| Crystal | Space group | Theory | Formation energy [eV/atom] |
|---|---|---|---|
| LiBaDyTe3 | Cmcm | r2SCAN+rVV10 | -1.74 |